Calculated properties

| crystal | case | functional | separation between the tantalum atom and each of its 4 nearest phosphorus atoms [angstrom] | radial force constant k_r between Ta and each of its 4 nearest P neighbours [eV/Å²] |
|---|---|---|---|---|
| indium(III) phosphide | substitutional tantalum impurity at the indium site (Ta(In)), defect charge of +2 | DFT (r2SCAN) | 2.41 | 9.8 |